Computed values

Formula & Space group & Case & Method & Remark & CBM depth below vacuum [eV] \\
\hline
rhombohedral Ba$_{4}$RhO$_{6}$(11$\bar{2}$0) & R$\bar{3}$c, no. 167 & terminated by 2 Ba over 2 O, from the bulk band edges & HSE06 & - & 1.7 \\
chalcopyrite MgSiP2 & I-42d & (110) surface, ending in P over MgSi, from the bulk band edges & HSE06 & - & 3.9 \\
Ba2ScGaO5 & Imma & (011) surface, ending in half a plane of Sc over O, from the bulk band edges & r2SCAN & - & 0.3 \\
beta-Y$_{2}$Si$_{2}$O$_{7}$(111) & C2/m, no. 12 & terminated by O over YO, from the bulk band edges & r2SCAN & - & 1.1 \\
triclinic SrNi$_{2}$(PO$_{4}$)$_{2}$(010) & P$\bar{1}$, no. 2 & terminated by NiO over O, O, P and O, from the bulk band edges & r2SCAN+U & - & 3.2 \\
monoclinic Cu$_{2}$CdSnSeS$_{3}$(010) & Cm, no. 8 & terminated by CuS over CuS, from the bulk band edges & HSE06 & - & 5.2 \\
cubic Ca$_{3}$N$_{2}$(110) & Ia$\bar{3}$, no. 206 & terminated by Ca$_{2}$N over Ca$_{2}$N$_{2}$, from the bulk band edges & r2SCAN & - & 1.5 \\
trigonal SrSnTeO$_{6}$(2$\bar{1}$$\bar{1}$2) & P312, no. 149 & terminated by O over O and SrSnTeO$_{2}$, from the bulk band edges & r2SCAN & - & 3.6 \\
L21 Fe$_{2}$TiSi(111) & - & terminated by Ti over Fe, from the bulk band edges & r2SCAN & - & 2.5 \\
orthorhombic Na$_{2}$Mg$_{2}$FeH$_{8}$(010) & Pbam, no. 55 & terminated by H over NaH, from the bulk band edges & r2SCAN & - & 1.7 \\
huntite-type samarium ferroborate (01$\bar{1}$2) & - & terminated by a half layer of O, with FeB, a half layer of O and O beneath, from the bulk band edges & r2SCAN+U & 4f levels left out & 4.1 \\
trigonal Sr$_{3}$ZnNb$_{2}$O$_{9}$(01$\bar{1}$1) & P$\bar{3}$m1, no. 164 & terminated by Sr$_{3}$O$_{3}$ over ZnNb$_{2}$O$_{6}$, from the bulk band edges & HSE06 & - & 0.9 \\
hexagonal Nd$_{3}$CuSnS$_{7}$(11$\bar{2}$0) & P6$_{3}$, no. 173 & terminated by Nd over a half-occupied layer of Nd and 2 S, from the bulk band edges & HSE06 & 4f levels left out & 1.8 \\
rhombohedral ZrNb$_{3}$(PO$_{4}$)$_{6}$(10$\bar{1}$4) & R3, no. 146 & terminated by ZrNbO$_{4}$ over O, from the bulk band edges & r2SCAN & - & 4.5 \\
metavariscite AlPO$_{4}$·2H$_{2}$O(001) & - & terminated by a half-occupied layer of H over O, H, O, O, PH, AlO, O, H, O and OH, from the bulk band edges & r2SCAN & - & 1.8 \\
monoclinic SrNb$_{2}$O$_{6}$(10$\bar{1}$) & P2$_{1}$/c, no. 14 & terminated by O (out of Nb$_{2}$O) over O, O, O, 2 Nb (out of Nb$_{2}$O) and O, from the bulk band edges & r2SCAN & - & 4.5 \\